Calculated properties

[r²SCAN] LaNiIrGe₂ (P4/nmm, No. 129): elastic constant C11 = 248 GPa, elastic constant C12 = 83.6 GPa, elastic constant C13 = 98.1 GPa, elastic constant C33 = 211 GPa, elastic constant C44 = 88.7 GPa, elastic constant C66 = 73.4 GPa
[r²SCAN] CaPt₃As (I4mm, No. 107): elastic constant C11 = 182 GPa, elastic constant C12 = 117 GPa, elastic constant C13 = 121 GPa, elastic constant C33 = 255 GPa, elastic constant C44 = 45.9 GPa, elastic constant C66 = 58.3 GPa
[r²SCAN] Fe2PtO (C2): elastic constant C44 = 43.6 GPa, elastic constant C55 = 62.3 GPa, elastic constant C66 = 39.1 GPa, elastic constant C15 = -0.5 GPa, elastic constant C25 = 3.3 GPa, elastic constant C35 = -11.0 GPa
[r²SCAN] La2NiIr (P21/m): elastic constant C11 = 84.5 GPa, elastic constant C12 = 64.8 GPa, elastic constant C13 = 49.6 GPa, elastic constant C22 = 105 GPa, elastic constant C23 = 67.9 GPa, elastic constant C33 = 106 GPa
[r²SCAN] La₂Rh (R3̄m, No. 166): elastic constant C11 = 64.7 GPa, elastic constant C12 = 32.4 GPa, elastic constant C13 = 20.5 GPa, elastic constant C33 = 20.0 GPa, elastic constant C44 = 16.9 GPa, elastic constant C14 = -4.6 GPa
[r²SCAN] AgAu₅Zn (P4/mmm, No. 123): elastic constant C11 = 142 GPa, elastic constant C12 = 122 GPa, elastic constant C13 = 116 GPa, elastic constant C33 = 130 GPa, elastic constant C44 = 32.3 GPa, elastic constant C66 = 13.0 GPa
[r2SCAN+rVV10] C30H32N2 (P-1): elastic constant C44 = 9.6 GPa, elastic constant C55 = 5.4 GPa, elastic constant C66 = 3.7 GPa, elastic constant C14 = 0.0 GPa, elastic constant C15 = -0.1 GPa, elastic constant C16 = 1.6 GPa
[r²SCAN] CaAl₂SiO₆ (Cc, No. 9): elastic constant C11 = 259 GPa, elastic constant C12 = 90.9 GPa, elastic constant C13 = 84.2 GPa, elastic constant C22 = 260 GPa, elastic constant C23 = 88.6 GPa, elastic constant C33 = 283 GPa
[r²SCAN] MoRhPt₆ (C2/m, No. 12): elastic constant C11 = 417 GPa, elastic constant C12 = 228 GPa, elastic constant C13 = 190 GPa, elastic constant C22 = 403 GPa, elastic constant C23 = 226 GPa, elastic constant C33 = 432 GPa
[r2SCAN+rVV10] C₁₀H₁₄INO₃ (P1̄, No. 2): elastic constant C45 = 0.4 GPa, elastic constant C46 = 0.7 GPa, elastic constant C56 = -2.5 GPa
[r²SCAN] CaIr(BO₃)₂ (R3̄, No. 148): elastic constant C11 = 278 GPa, elastic constant C12 = 127 GPa, elastic constant C13 = 99.9 GPa, elastic constant C33 = 147 GPa, elastic constant C44 = 51.5 GPa, elastic constant C14 = 22.2 GPa
[r²SCAN] Ta₄Ga₂CN (P3̄m1, No. 164): elastic constant C11 = 351 GPa, elastic constant C12 = 158 GPa, elastic constant C13 = 158 GPa, elastic constant C33 = 359 GPa, elastic constant C44 = 150 GPa, elastic constant C14 = 1.9 GPa
[r2SCAN+rVV10] SnGeSe2 (Pmn21): elastic constant C11 = 82.2 GPa, elastic constant C12 = 12.2 GPa, elastic constant C13 = 31.9 GPa, elastic constant C22 = 50.8 GPa, elastic constant C23 = 15.0 GPa, elastic constant C33 = 35.9 GPa
[r2SCAN+rVV10] C₄H₇N₈NaO₃ (P1̄, No. 2): elastic constant C24 = 5.2 GPa, elastic constant C25 = 1.5 GPa, elastic constant C26 = -4.5 GPa, elastic constant C34 = 7.5 GPa, elastic constant C35 = 4.2 GPa, elastic constant C36 = -0.3 GPa
[r²SCAN] SrYIr₄ (F4̄3m, No. 216): elastic constant C11 = 255 GPa, elastic constant C12 = 152 GPa, elastic constant C44 = 73.2 GPa
[r²SCAN] ZrZn₇ (P4/mmm, No. 123): elastic constant C11 = 175 GPa, elastic constant C12 = 44.2 GPa, elastic constant C13 = 82.9 GPa, elastic constant C33 = 126 GPa, elastic constant C44 = 38.4 GPa, elastic constant C66 = 26.1 GPa